Computed values

According to rev-vdW-DF2, monatomic iodine adsorbed on the (111) facet of NiSi terminated by both Ni and Si after uptake of 6.9 chlorine adatoms per square nanometer (supercell area of 1.16 nm²) has a net charge of the adsorbed species by Bader analysis of -0.18 e, a work-function difference between the surface with and without the adsorbate of -0.13 eV and a highest-frequency harmonic mode of the adsorbate of 124 cm-1.
At the PBE0-D3(BJ)/SMD//B3LYP-D4 level, the aqueous cleavage of the Si-N bond of Si(NH2)(OH)2-NHSiH3 (a cluster model of silicon nitride) by H2F3⁻ (3 further explicit waters, etchant at 1 mol/L, associative path) (remark: this method missed its lab check) shows a free energy of the product complex with respect to the isolated reactants at 25 °C of -70.8 kJ mol⁻¹.
At the HSE06 level, a pair made of scandium incorporated on the hafnium sublattice and zirconium incorporated on the hafnium sublattice in monoclinic hafnium(IV) oxide in P21/c, no. 14 (charge +1, spin 1, about C1 symmetry, nucleus: Hf with 7 O at 2.04 to 2.24 Å, 2.16 Å from the atom with the most spin) (remark: the isotropic part lacks core polarization) shows a ¹⁷⁷Hf Fermi contact hyperfine interaction of -8.94 MHz and a ¹⁷⁷Hf anisotropic hyperfine parameter b (A∥ = a + 2b) of -0.41 MHz.
At the HSE06 on r2SCAN geometries level, an O atom (bonded to 4 Zn; 3.35 Å from the defect) at an O vacancy (charge +2; the missing O was bonded to 1 In and 3 Zn; nearest metals Zn at 2.4 Å, Zn at 2.5 Å, Zn at 2.7 Å, Zn at 3.1 Å and In at 3.1 Å) in amorphous In-Zn oxide (In:Zn = 1:5) (remark: such values missed their lab check; a learned potential made the glass; includes a lasting rearrangement of the glass) shows a C_Q(¹⁷O) of 2.40 MHz.